First-principles data

Formula; Case; Method; Remark; Segregation energy from a substitutional site in bulk W (negative if bound) [eV]
Ru solute atom at the [1-10]-axis Σ3 symmetric tilt CSL boundary on the (112) plane of bcc W; replacing W at the most open boundary site, coverage of one solute atom per 0.74 nm²; DFT (r2SCAN); this method missed its lab check; -0.53